Simulation summary

Compound & Case & Theory & Remark & lg(A/s⁻¹) for the forward reaction of the adsorbed reactant, T = 250 °C & log10 of the rate constant from the adsorbed state in s⁻¹ at 250 °C \\
\hline
bare tungsten(110) & reaction Hf(OtBu)4 → Hf(OtBu)3* + OtBu* (Hf(OtBu)4 = tetrakis(tert-butoxo)hafnium) at a full inhibitor layer of butylphosphonic acid (bound by BuPO3H2 → PC4H10O3* + ½ H2; 5.4 per nm²), less one molecule per cell,, 1.48 nm² supercell, gas pressure 10 Pa & transition-state theory on r2SCAN+rVV10 & not checked against measurements; a surface atom is drawn up, over an unknown barrier; from a constrained structure, not a true saddle; the inhibitors move aside, over an unknown barrier; the reference layer relaxed to a lower form; with estimated vibrations & 9.8 & -88.9 \\